First-principles data

The reaction Na-O + H2 → Na-H + H-O of one molecule with one Na-O bond in Na2Si2O5 in non-crystalline form (at one 2.34 Å bond picked for a low transition state and for a low product, with the attacked Na bonded to 4 O, and the leaving O to 1 Si and 3 Na at angles of 101°, 104° and 135° to the bond, with the molecule beside it, before it reacts) was studied in r²SCAN+rVV10 (remark: a learned potential made the glass), where its Bader charge of the attacked Na equals 0.89 e, its Bader charge of the leaving O equals -1.63 e, its Bader charge of the molecule's attacking H equals -0.03 e and its Bader charge of the transferred H equals 0.01 e.